Calculated properties

perovskite DyMnO₃, evaluated at temperature T = 600 K by r2SCAN+U → frequency ω at which the normalized cumulative κL of 100 nm grains reaches 50% 77 cm-1, frequency ω at which the normalized cumulative κL of 100 nm grains reaches 90% 442 cm-1
K2NiF4-type MnO₄Sr₂, evaluated at temperature T = 300 K by r2SCAN+U → frequency ω at which the normalized cumulative κL of 100 nm grains reaches 50% 113 cm-1, frequency ω at which the normalized cumulative κL of 100 nm grains reaches 90% 388 cm-1
AlCrO₆Rh (space group P4₂nm, No. 102), evaluated at temperature T = 300 K by r²SCAN → frequency ω at which the normalized cumulative κL of 100 nm grains reaches 50% 129 cm-1, frequency ω at which the normalized cumulative κL of 100 nm grains reaches 90% 290 cm-1
InMoO₄ (space group P2₁/c, No. 14), evaluated at temperature T = 300 K by r2SCAN+U → frequency ω at which the normalized cumulative κL of 100 nm grains reaches 50% 78 cm-1, frequency ω at which the normalized cumulative κL of 100 nm grains reaches 90% 250 cm-1
Ga₂SSe₂ (space group Cc, No. 9), evaluated at temperature T = 300 K by r²SCAN → frequency ω at which the normalized cumulative κL of 100 nm grains reaches 50% 51 cm-1, frequency ω at which the normalized cumulative κL of 100 nm grains reaches 90% 96 cm-1
CrO₆PdSb (space group P4₂nm, No. 102), evaluated at temperature T = 600 K by r2SCAN+U → frequency ω at which the normalized cumulative κL of 100 nm grains reaches 50% 119 cm-1, frequency ω at which the normalized cumulative κL of 100 nm grains reaches 90% 266 cm-1
B₂O₄V (space group C2/c, No. 15), evaluated at temperature T = 300 K by r2SCAN+U → frequency ω at which the normalized cumulative κL of 100 nm grains reaches 50% 184 cm-1, frequency ω at which the normalized cumulative κL of 100 nm grains reaches 90% 429 cm-1
Gd3CuSnS7 (space group P63), at 600 K by r²SCAN → frequency ω at which the normalized cumulative κL of 100 nm grains reaches 50% 34 cm-1, frequency ω at which the normalized cumulative κL of 100 nm grains reaches 90% 89 cm-1
BMg₃N₃ (space group P4/mmm, No. 123), evaluated at temperature T = 300 K by r²SCAN → frequency ω at which the normalized cumulative κL of 100 nm grains reaches 50% 196 cm-1, frequency ω at which the normalized cumulative κL of 100 nm grains reaches 90% 352 cm-1
MnS₃Sn (space group Pnma, No. 62), evaluated at temperature T = 300 K by r2SCAN+rVV10 → frequency ω at which the normalized cumulative κL of 100 nm grains reaches 50% 86 cm-1, frequency ω at which the normalized cumulative κL of 100 nm grains reaches 90% 194 cm-1
S₇Sb₂Ta₂ (space group Imm2, No. 44), evaluated at temperature T = 600 K by r2SCAN+rVV10 → frequency ω at which the normalized cumulative κL of 100 nm grains reaches 50% 44 cm-1, frequency ω at which the normalized cumulative κL of 100 nm grains reaches 90% 113 cm-1
monoclinic Ga₂S₃ (space group Cc, No. 9), evaluated at temperature T = 300 K by r²SCAN → frequency ω at which the normalized cumulative κL of 100 nm grains reaches 50% 60 cm-1, frequency ω at which the normalized cumulative κL of 100 nm grains reaches 90% 120 cm-1
AlMnS₇Y₃ (space group P6₃, No. 173), evaluated at temperature T = 300 K by r²SCAN → frequency ω at which the normalized cumulative κL of 100 nm grains reaches 50% 49 cm-1, frequency ω at which the normalized cumulative κL of 100 nm grains reaches 90% 128 cm-1
Cr₃FeO₈Zn₂ (space group R-3m, No. 166), evaluated at temperature T = 600 K by r2SCAN+U → frequency ω at which the normalized cumulative κL of 100 nm grains reaches 50% 102 cm-1, frequency ω at which the normalized cumulative κL of 100 nm grains reaches 90% 257 cm-1
BiFeNi₂O₆ (space group R3, No. 146), evaluated at temperature T = 300 K by r2SCAN+U → frequency ω at which the normalized cumulative κL of 100 nm grains reaches 50% 79 cm-1, frequency ω at which the normalized cumulative κL of 100 nm grains reaches 90% 225 cm-1
tetragonal Ge₂Lu₂O₇, evaluated at temperature T = 600 K by r²SCAN → frequency ω at which the normalized cumulative κL of 100 nm grains reaches 50% 57 cm-1, frequency ω at which the normalized cumulative κL of 100 nm grains reaches 90% 119 cm-1